| Crystal | Case | Functional | Remark | Result |
|---|---|---|---|---|
| reaction Si2H6* → 2 SiH3* on Si-terminated C54-TiSi2(111) precovered with 8.8 Si per nm² | surface cell area 1.36 nm² | RPBE//rev-vdW-DF2 | the reactant is unbound in this method, so this means little | activation barrier from the adsorbed reactant 1.11 eV |
| elementary step Ta(NH)Cl3(ad) → TaCl3(ad) + NH(ad) on ε-TaN(10-11) terminated by N atoms | - | r2SCAN+rVV10//rev-vdW-DF2 | the same calculation in rev-vdW-DF2 missed its lab check; the saddle has no imaginary mode on a rigid slab; the barrier may be too low, as DFT didn't follow the whole path | activation barrier from the adsorbed reactant 0.70 eV |
| *CH2CCHC → *CHCCHC + *H over Ru(10-11) | - | r2SCAN+rVV10//rev-vdW-DF2 | the same calculation in rev-vdW-DF2 missed its lab check | activation barrier from the adsorbed reactant 0.30 eV |
| cyclo[C(O)CCHCHCHCCH2CH2]* → CCHCHCHCCH2CH2CO* on Rh(211) | - | RPBE//rev-vdW-DF2 | - | activation barrier from the adsorbed reactant 1.12 eV |
| the reaction Ti(NH)Cl* → TiCl* + NH* on N/Ti-terminated TiN(100) | - | RPBE//rev-vdW-DF2 | the saddle has no imaginary mode on a rigid slab | activation barrier from the adsorbed reactant 2.48 eV |
| the reaction Al(CH3CH(CH2)CH3)3* → Al(CH3CH(CH2)CH3)2* + CH3CH(CH2)CH3* on Al-terminated θ-CuAl2(001) precovered with 21.9 Cu per nm² | 1.83 nm² cell | rev-vdW-DF2 | this method missed its lab check on clean surfaces' barriers; the layer has a lower arrangement that the search missed; the layer is metastable | activation barrier from the adsorbed reactant 0.22 eV; energy of the transition state relative to the gas-phase reactant -2.01 eV |
| SiH2N(CH3)2(ads) → N(CH3)2(ads) + SiH2(ads) on mixed-terminated (Ni/Si) NiSi(111) | - | RPBE//rev-vdW-DF2 | - | activation barrier from the adsorbed reactant 0.63 eV |
| *SiBr2CH3 → *SiBrCH3 + *Br over Mo(110) | - | rev-vdW-DF2 | this method missed its lab check; a reactant or product has no intact minimum; further bonds break past the saddle | activation barrier from the adsorbed reactant 0.12 eV |